{"formula": "bare Co(0001)", "case": "tetrakis(dimethylamido)hafnium adsorbed on a full inhibitor layer of bis(dimethylamino)dimethylsilane (bound by SiMe2(NMe2)2 → SiC6H17N2* + ½ H2; 0.7 per nm²), 1.47 nm² cell", "xc": "r2SCAN+rVV10", "remark": "the inhibitors move aside, over an unknown barrier", "d(Hf_ads–Co_surf), shortest [Å]": 2.84, "d(N_ads–Co_surf), shortest [Å]": 2.00, "z-position of the precursor Hf relative to the top heavy atom of the undisturbed layer [Å]": -1.9, "Q_Bader(adsorbate) [e]": 0.04}
{"formula": "zinc-blende SiGe", "sg": "F-43m", "case": "interstitial F next to interstitial H, an ordered alloy, charge 0, atom: Si with 1 F at 1.71 Å, 1 H at 1.75 Å and 3 Ge at 2.39 to 2.40 Å, 1.7 Å from the defect", "xc": "HSE06 ΔSCF on r2SCAN geometries", "remark": "such values missed their lab check; one k-point can split like atoms by about 0.3 eV; the frozen core may make Si's shifts 10 to 20% too large", "Si 2p core-level shift (CLS) referenced to the ideal bulk crystal [eV]": 0.73}
{"formula": "wurtzite AlN(0001) slab between two TiN(110) contacts held at equal potential", "case": "8 cation planes thick, rock-salt TiN strained to fit the film, abrupt single-domain model, planes counted from the interface that the polarization points away from", "xc": "r2SCAN+rVV10", "remark": "not checked against measurements; the electrode is strained by up to 6.0%", "out-of-plane polar cation–anion displacement δz in cation plane 1 [Å]": 0.56, "out-of-plane polar cation–anion displacement δz in cation plane 2 [Å]": 0.55, "out-of-plane polar cation–anion displacement δz in cation plane 3 [Å]": 0.56, "out-of-plane polar cation–anion displacement δz in cation plane 4 [Å]": 0.56, "out-of-plane polar cation–anion displacement δz in cation plane 5 [Å]": 0.56, "out-of-plane polar cation–anion displacement δz in cation plane 6 [Å]": 0.56}
{"formula": "amorphous SiO2 with 4.1 OH per nm²", "case": "reaction [C2H3O2]* + Mo(NtBu)2(NMe2)2 → NMe2* + [C2H3O2]Mo(NtBu)2(NMe2) (Mo(NtBu)2(NMe2)2 = bis(tert-butylimido)bis(dimethylamido)molybdenum) at a full inhibitor layer of acetic acid (bound by AcOH + OH* → C2H3O2* + H2O; 3.4 per nm²), 1.45 nm² cell, gas at 10 Pa", "xc": "transition-state theory on optB88-vdW//r2SCAN+rVV10", "remark": "not checked against measurements; from a constrained structure, not a true saddle; one patch of a glass that a learned potential made; the slab has a lower form; with estimated vibrations", "log₁₀ of the net reaction rate per surface site (s⁻¹) at 150 °C, side reactions ignored": -6.0, "log₁₀ of the net reaction rate per surface site (s⁻¹) at 250 °C, side reactions ignored": -5.7, "log₁₀ of the net reaction rate per surface site (s⁻¹) at 350 °C, side reactions ignored": -5.5}
{"formula": "two-atom system of uncharged Ge and Se in free space", "case": "lowest electronic state found, the interaction energy over the bare nuclei's repulsion", "xc": "scalar-relativistic r2SCAN", "remark": "not checked against measurements", "ratio of the interatomic potential to the unscreened nuclear Coulomb repulsion at 0.25 Å": 0.176, "ratio of the interatomic potential to the unscreened nuclear Coulomb repulsion at 0.3 Å": 0.137, "ratio of the interatomic potential to the unscreened nuclear Coulomb repulsion at 0.35 Å": 0.106, "ratio of the interatomic potential to the unscreened nuclear Coulomb repulsion at 0.4 Å": 0.0844, "ratio of the interatomic potential to the unscreened nuclear Coulomb repulsion at 0.45 Å": 0.0681, "ratio of the interatomic potential to the unscreened nuclear Coulomb repulsion at 0.5 Å": 0.0550}
{"formula": "(40-41) twin interface in MoP (WC type)", "xc": "r²SCAN", "remark": "not checked against measurements", "ideal work of separation referenced to relaxed pristine surfaces [J m⁻²]": 3.12, "W_sep (perfect crystal, cleaved on the boundary planes) [J m⁻²]": 4.57}
{"formula": "amorphous InGaZnO4 of low density (5.24 g/cm³)", "case": "In atom (bonded to 6 O; 2.86 Å from the defect) at interstitial H (charge +1; as a hydroxyl; nearest metals Zn at 2.4 Å, In at 2.6 Å, In at 2.9 Å, In at 3.1 Å and Ga at 3.2 Å)", "xc": "LAK on r2SCAN geometries", "remark": "such values missed their lab check, which had only other elements; a learned potential made the glass; the sign means little, as η is near 1", "¹¹⁵In C_Q [MHz]": -259}
{"formula": "cation–anion co-doped tetragonal HfO₂ (P42/nmc) with Al on 12.5% of cation sites and F on 6.25% of anion sites", "case": "stress-free, one quasi-random Hf28Al4O60F4 cell", "xc": "r2SCAN+rVV10", "remark": "the tetragonal cell is distorted, and is tetragonal only on average", "effective number of nearest neighbors of F": 1.7, "average first-shell bond length of F [Å]": 1.975}
{"formula": "amorphous Al₂O₃ with 7.2 OH/nm²", "case": "Hf(NO3)4 adsorbed, 1.11 nm² cell, gas at 10 Pa", "xc": "transition-state theory on r2SCAN+rVV10", "remark": "not checked against measurements; includes a surface proton's move; one patch of a glass that a learned potential made; the slab has a lower form", "log10 of the equilibrium site occupancy (fraction of sites) by the intact molecule at 250 °C, neglecting reactions": 0.0}
{"formula": "reaction Ru(C2H5)Cp(CO)2* → Ru(C2H5)(CO)2* + (Cp)* on Ru(10-15)", "xc": "harmonic transition-state theory on RPBE//rev-vdW-DF2", "remark": "an earlier saddle may be higher; only an estimate, as no saddle converged", "decadic logarithm of the forward rate coefficient in s⁻¹ at 200 °C": 11.0, "decadic logarithm of the forward rate coefficient in s⁻¹ at 300 °C": 11.5, "decadic logarithm of the forward rate coefficient in s⁻¹ at 400 °C": 11.8, "log10 of the reverse rate constant in s⁻¹ at 300 °C, per site at unit coverages": -7.2, "reactive sticking coefficient at 300 °C (log10)": -1.5}
{"formula": "free-standing HfO₂ slab (parent phase: polar orthorhombic Pca21, orientation: (100), cation layers: 2)", "case": "polar axis c, with 2 × (O replaced by 2 F) on each face per 25 Å² cell", "xc": "r2SCAN+rVV10", "remark": "the same calculation in HSE06 missed its lab check; the k-mesh can miss a band edge", "mean bulk-based ionization potential (IP) of the top and bottom surfaces [eV]": 9.70}
{"formula": "additional sodium atom in the amorphous Si₄O₅N₂ matrix", "case": "Fermi level at mid-gap", "xc": "DD-PBE0 on r2SCAN geometries", "remark": "not checked against measurements; a learned potential made the glass", "lowest-energy charge state [e]": 1}